Simulation summary

We ran r2SCAN ΔSCF on r2SCAN+rVV10 geometries on a C atom (bonded to O and W; one of 5 alike) of intact adsorbed W(CO)6 on (-111)-oriented monoclinic HfO<sub>2</sub> after surface hydroxylation (2.3 × 10¹⁴ terminal and 2.3 × 10¹⁴ bridging OH groups/cm²) (coverage 0.76 per nm²) (remark: its lab check passed, but had no case like this; a bond of the surface opens) and found that its core-level C 1s binding energy (from the vacuum level of the adsorbate-free surface, calibrated to one measured line) is 291.62 eV.
We ran HSE06 ΔSCF on r2SCAN+rVV10 geometries on a C atom (bonded to H and 2 N; C-N 1.31 to 1.37 Å) of intact adsorbed 1,2,4-triazole on dehydrated a-SiO<sub>2</sub> (strained, exposed Si sites, 1.4 free OH nm⁻²) (coverage 0.69 per nm²) (remark: its lab check passed, but had no case like this; one small patch, and a learned potential made the glass; the surface is metastable, as it has a lower form) and found that its core-level C 1s binding energy (from the vacuum level of the adsorbate-free surface, calibrated to one measured line) is 293.89 eV.
We ran r2SCAN ΔSCF on r2SCAN+rVV10 geometries on a C atom (in C6H5CoO; bonded to H, 2 C and Co; one of 5 alike) of reacted CoCp(CO)2 (split into C6H5CoO (on W) and CO (on W)) on clean W(110) (coverage 0.88 per nm²) (remark: its lab check passed, but had no case like this; other products may be lower) and found that its core-level C 1s binding energy (from the Fermi level, calibrated to one measured line) is 284.56 eV.
When a C atom (in C6H18N3Si; bonded to 3 H and N; C-N 1.45 Å) of reacted SiH(NMe2)3 (split into C6H18N3Si (on Ru) and H (on Ru)) on clean Ru(0001) (coverage 0.99 per nm²) is calculated with RPBE ΔSCF on r2SCAN+rVV10 geometries (remark: its lab check passed, but had no case like this; other products may be lower; the hole is probably overscreened in this small cell), the core-level C 1s binding energy (from the Fermi level, calibrated to one measured line) is 285.51 eV.
When a C atom (in C12H30HfN3; bonded to 3 H and C; one of 6 alike) of the adsorbed product of the step O-H* + Hf(NEt2)4 → O-Hf(NEt2)3* + HNEt2 on hydroxyl-terminated α-Al<sub>2</sub>O<sub>3</sub>(0001) at a bridging OH coverage of 15.3 nm⁻² (coverage 0.73 per nm²) is calculated with PBEsol ΔSCF on r2SCAN+rVV10 geometries (remark: its lab check passed, but had no case like this; the product may have lower forms), the core-level C 1s binding energy (from the vacuum level of the adsorbate-free surface, calibrated to one measured line) is 288.71 eV.
We ran RPBE ΔSCF on r2SCAN+rVV10 geometries on a C atom (bonded to H and 2 C, and to Ir of the surface; C-C 1.44 to 1.45 Å, C-surface Ir 2.34 Å) of intact adsorbed CoCp2 on bare Ir(111) (coverage 0.98 per nm²) (remark: its lab check passed, but had no case like this; partly dissociated, with a bond stretched by over 18%) and found that its core-level C 1s binding energy (from the Fermi level, calibrated to one measured line) is 284.25 eV.
When a C atom (in C3H7Cl2Si; bonded to 3 H and C) of the adsorbed product of the step Si-H* + Si(nPr)Cl3 → Si-Si(nPr)Cl2* + HCl on Si(100)-(2×1) with the dangling bond of every dimer atom saturated by one H (coverage 0.85 per nm²) is calculated with PBEsol ΔSCF on r2SCAN+rVV10 geometries (remark: its lab check passed, but had no case like this; the product may have lower forms), the core-level C 1s binding energy (from the vacuum level of the adsorbate-free surface, calibrated to one measured line) is 289.33 eV.
We ran r2SCAN ΔSCF on r2SCAN+rVV10 geometries on a C atom (in C4F4; bonded to C and F, and to 3 Mo of the surface) of reacted hexafluorobutadiene (split into C4F4 (on Mo) and 2 × F (on Mo)) on bare Mo(110) (coverage 0.89 per nm²) (remark: its lab check passed, but had no case like this; other products may be lower) and found that its core-level C 1s binding energy (from the Fermi level, calibrated to one measured line) is 285.28 eV.